crystal & case & theory & remark & result \\
\hline
neutral Ga atom interacting with a neutral Tl atom in vacuum & most stable electronic state found, E = 0 for the dissociated atoms & scalar-relativistic CCSD(T) & not checked against measurements; lacks spin-orbit coupling, which matters here & two-body interaction energy at 1.8 Å separation 5.291 eV; two-body interaction energy at 2 Å separation 1.478 eV; two-body interaction energy at 2.2 Å separation -0.175 eV; two-body interaction energy at 2.4 Å separation -0.833 eV \\
germanium & Rh on a lattice site ($\mathrm{Rh_{Ge}}$) & G0W0 from r2SCAN + r2SCAN relaxation energies & an unsure finite-size correction; spin-orbit coupling matters here, and is left out; less sure for a partly filled d or f shell; a charge may not be stable; not converged with the cell's size; not checked against measurements & (+1/0) donor level above the valence band 0.15 eV \\